F-43m SiC(110) on Fd-3m ZnGa2O4(110) / r²SCAN+rVV10 with HSE06 band edges / VBO (SiC relative to ZnGa₂O₄): 3.07 eV / CBO (SiC relative to ZnGa₂O₄): 0.873 eV